Calculated properties

vacant Al site near the interface of Si3N4 on both polar faces of Al0.25Ga0.75N, d = 3.2 Å from interface 1 on the Al0.25Ga0.75N side, metal-polar Al0.25Ga0.75N (0001) contacting Si3N4, 4×N coordination by r2SCAN (remark: one site in one model; a nearby site is lower; a lower state of another sort isn't counted; the defect moves or rebonds away from this site; the same calculation in HSE06 missed its lab check) → E_t − E_v (-2/-3), Al0.25Ga0.75N 1.78 eV